Calculated properties

Crystal; Case; Functional; Remark; Initial-state O 1s binding-energy shift (relative to its element's mean in the defect-free film) [eV]; Initial-state O 1s binding-energy shift (relative to the same atom without the defect) [eV]
low-density a-InGaZnO4 model with ρ = 4.75 g·cm⁻³; "O atom (bonded to 2 In and 1 Ga; 3.40 Å from the defect) at an O vacancy (charge +2; the missing O was bonded to 3 In and 1 Ga; nearest metals In at 2.0 Å, Ga at 2.2 Å, In at 2.4 Å, In at 2.8 Å and Zn at 3.5 Å)"; r²SCAN; "not checked against measurements; a learned potential made the glass; without the cell's charged background, about 0.2 eV higher per unit of positive charge; with the core hole its sign may differ"; -0.22; 0.10